Simulation summary

DLPNO-CCSD(T)/CBS//B3LYP-D4 plus ωB97M-V/SMD solvation predicts that the aqueous oxidation of the Si-B bond of Si(OH)3-BH3⁻ (a cluster model of boron-doped silicon) by HO2⁻ (3 further explicit waters, etchant at 1 mol/L, one-step oxidation) (remark: this method missed its lab check; continuum solvation is poor at so high a charge) has a Gibbs energy of the reactant complex relative to the separated reactants (25 °C) of 18.5 kJ/mol, a Gibbs energy of the transition state relative to the separated reactants (Si-O forms, B-O forms, Si-B breaks, O-O breaks and H transfer, 25 °C) of 68.8 kJ/mol and a Gibbs energy of the product complex relative to the separated reactants (25 °C) of -495.4 kJ/mol. PBE0-D3(BJ)/SMD//B3LYP-D4 gives the aqueous cleavage of the Si-O bond of Si(NH2)2(OH)-OSiH3 (a cluster model of silicon oxynitride) by F⁻ with NH4⁺ (3 further explicit waters, etchant at 1 mol/L, its parts already together, associative path) (remark: this method missed its lab check) a Gibbs energy of the reactant complex relative to the separated reactants (25 °C) of 9.5 kJ/mol, a Gibbs energy of the first transition state relative to the separated reactants (Si-O forms and H transfer, 25 °C) of 59.7 kJ/mol, a Gibbs energy of the first intermediate relative to the separated reactants (adduct, 25 °C) of 0.6 kJ/mol, a Gibbs energy of the second transition state relative to the separated reactants (H transfer, 25 °C) of 25.5 kJ/mol, a Gibbs energy of the second intermediate relative to the separated reactants (adduct, 25 °C) of -7.7 kJ/mol and a Gibbs energy of the third transition state relative to the separated reactants (Si-F forms, 25 °C) of 29.8 kJ/mol.